First-principles data

When dissociative electron capture by Ag(O2CH) to form Ag + O2CH⁻ in the gas phase is calculated with r2SCAN-D4//ωB97X-D3(BJ) (remark: not checked against measurements), the thermochemical threshold energy at 0 K is -0.35 eV. We ran PBE0-D3(BJ)//ωB97X-D3(BJ) on electron-impact cracking of CH2=CF gas to H⁺ + C2HF + 2e⁻ (parent molecule: 1-fluorovinyl radical) (remark: not checked against measurements) and found that its thermochemical threshold energy at 0 K is 15.96 eV. We ran B2GP-PLYP-D3(BJ)//ωB97X-D3(BJ) on the gas-phase dissociative ionization e⁻ + SiMe3(SH) → SiMe2(SH) + CH3⁺ + 2 e⁻ (remark: not checked against measurements) and found that its thermochemical threshold energy at 0 K is 13.55 eV. We ran B2GP-PLYP-D3(BJ)//ωB97X-D3(BJ) on H⁺ fragment ion production via e⁻ + C2H3Cl → CH2CCl + H⁺ + 2e⁻ in the gas phase (parent molecule: chloroethylene) (remark: this method's mean absolute error is over its lab check's limit) and found that its thermochemical threshold energy at 0 K is 18.14 eV. We ran B2GP-PLYP-D3(BJ)//ωB97X-D3(BJ) on H⁺ fragment ion production via e⁻ + SbH2(SH) → SbH(SH) + H⁺ + 2e⁻ in the gas phase (remark: not checked against measurements) and found that its thermochemical threshold energy at 0 K is 16.15 eV. When the gas-phase dissociative ionization e⁻ + PtO2 → PtO⁺ + O + 2 e⁻ is calculated with CCSD(T)//ωB97X-D3(BJ) (remark: not checked against measurements; a large triples correction), the thermochemical threshold energy at 0 K is 15.13 eV. We ran B2GP-PLYP-D3(BJ)//ωB97X-D3(BJ) on I⁺ fragment ion production via e⁻ + POI2 → POI + I⁺ + 2e⁻ in the gas phase (remark: not checked against measurements) and found that its thermochemical threshold energy at 0 K is 10.89 eV. We ran r2SCAN-D4//ωB97X-D3(BJ) on electron-impact ion-pair formation from gas-phase Se(OH) giving Se⁺ + OH⁻ (remark: not checked against measurements) and found that its thermochemical threshold energy at 0 K is 11.02 eV. When Br⁺ fragment ion production via e⁻ + SeOBr2 → SeOBr + Br⁺ + 2e⁻ in the gas phase is calculated with r2SCAN-D4//ωB97X-D3(BJ) (remark: not checked against measurements), the thermochemical threshold energy at 0 K is 13.61 eV. When the gas-phase ion-pair formation e⁻ + HfF4(NH3) → HfF4⁻ + NH3⁺ + e⁻ is calculated with CCSD(T)//ωB97X-D3(BJ) (remark: not checked against measurements), the thermochemical threshold energy at 0 K is 10.75 eV. When the CHBrI⁻ + H dissociation channel of electron attachment to an isolated CH2BrI molecule is calculated with r2SCAN-D4//ωB97X-D3(BJ) (remark: not checked against measurements), the thermochemical threshold energy at 0 K is 2.19 eV. When the gas-phase dissociative electron attachment e⁻ + TaO2Cl → TaOCl⁻ + O is calculated with CCSD(T)//ωB97X-D3(BJ) (remark: not checked against measurements), the thermochemical threshold energy at 0 K is 5.05 eV.